First-principles data

Within SevenNet-0 (machine-learned potential), MnIr2Co in P4/mmm is found to have a formation enthalpy of -0.09 eV/atom.
Within HSE06, LaNiSnSi in Cmcm (remark: doubtful: it includes the strain energy of another functional's geometry) is found to have a formation enthalpy of -0.82 eV/atom.
Within PBEsol, CrGeO2 in R-3m is found to have a formation enthalpy of -1.50 eV/atom.
Within MS-PBEl, ZrPtSi2 in Cmcm (remark: doubtful: it includes the strain energy of another functional's geometry) is found to have a formation enthalpy of -0.83 eV/atom.
Within r2SCAN, HfRuGe in Pnma is found to have a formation enthalpy of -0.76 eV/atom.
Within r2SCAN, Al6BiSbTe4 in P4/nmm (2 + 2 superlattice) is found to have a formation enthalpy of -0.12 eV/atom.
Li2TaNbO4 in P-6m2 (3 + 3 superlattice) was studied in r2SCAN, where its formation enthalpy equals -2.65 eV/atom.
Within PBEsol, VFe2NiPt in P2/m (1 + 1 superlattice) (remark: doubtful) is found to have a formation enthalpy of -0.18 eV/atom.
TiB in Cmcm was studied in PBEsol, where its formation enthalpy equals -0.88 eV/atom. When TiB (Pnma) is measured, the formation enthalpy is -38.3 kcal/mol (298 K, high-temperature equilibrium).
Within LAK, Pb3SnSe4 in C2/m (remark: doubtful: it includes the strain energy of another functional's geometry) is found to have a formation enthalpy of -0.59 eV/atom.
Within revTPSS, VCr2 in Fd-3m is found to have a formation enthalpy of 0.07 eV/atom.
Within MACE-MPA-0 (machine-learned potential), Pd2Al in I4/mcm is found to have a formation enthalpy of -0.69 eV/atom.
TaNb3Co2Ni2 in Cm (2 + 2 superlattice) was studied in r2SCAN+rVV10, where its formation enthalpy equals -0.04 eV/atom.
ZnCdTi2O6 in R3 (2 + 2 superlattice) was studied in MACE-MPA-0+D3(BJ) (machine-learned potential), where its formation enthalpy equals -2.47 eV/atom.
TiTe in P-6m2 was studied in r2SCAN-L, where its formation enthalpy equals -0.65 eV/atom.
Within optB86b-vdW, CaNi2GeSi in P4/nmm (remark: doubtful: it includes the strain energy of another functional's geometry) is found to have a formation enthalpy of -0.60 eV/atom.
WIr2Pt2 in P4/m (1 + 1 superlattice) was studied in r2SCAN-L (remark: doubtful: it includes the strain energy of another functional's geometry), where its formation enthalpy equals -0.13 eV/atom.
Within LDA, TaAg in Cmme (remark: doubtful: it includes the strain energy of another functional's geometry) is found to have a formation enthalpy of 0.13 eV/atom.
Within r2SCAN, cubic BaSnO3 in Pm-3m is found to have a formation enthalpy of -2.46 eV/atom.
WPt2Co in Ama2 was studied in PBEsol, where its formation enthalpy equals -0.17 eV/atom.
ZrTiTaVN2 in Pmm2 (1 + 1 superlattice) was studied in PBEsol, where its formation enthalpy equals -1.26 eV/atom.
Within PBEsol, GdScCu4 in Pmma (1 + 1 superlattice) is found to have a formation enthalpy of -0.22 eV/atom.
Cu3AsS4 in P-43m was studied in MACE-MPA-0 (machine-learned potential), where its formation enthalpy equals -0.20 eV/atom. When Cu3AsS4 (phase not stated) is measured, the formation enthalpy is -172.2 kJ/mol, or -0.2231 eV/atom (298 K, EMF).
SrNiSnGe2 in I4mm was studied in SCAN (remark: doubtful: it includes the strain energy of another functional's geometry), where its formation enthalpy equals -0.48 eV/atom.
CaSn2Se3 in P-3m1 was studied in HSE06, where its formation enthalpy equals -0.96 eV/atom.
Within TM, YZrNi2Al in Imm2 (remark: doubtful: it includes the strain energy of another functional's geometry) is found to have a formation enthalpy of -0.46 eV/atom.
BaSrMg2O8 in C2 (2 + 2 superlattice) was studied in PBEsol, where its formation enthalpy equals -1.74 eV/atom.
NbPd3 in Pmmn was studied in PBEsol, where its formation enthalpy equals -0.47 eV/atom.
ZrTl3Cd3 in R-3m (1 + 1 superlattice) was studied in r2SCAN+rVV10+SOC (remark: doubtful: it includes the strain energy of another functional's geometry), where its formation enthalpy equals -0.03 eV/atom.
Within WC, La2CoNi in P-3m1 (1 + 1 superlattice) (remark: doubtful: it includes the strain energy of another functional's geometry) is found to have a formation enthalpy of -0.04 eV/atom.
Within r2SCAN, HfZr2AlN in Cmcm is found to have a formation enthalpy of -1.08 eV/atom.
Within PBEsol, NbCd3 in Pm-3m is found to have a formation enthalpy of 0.09 eV/atom.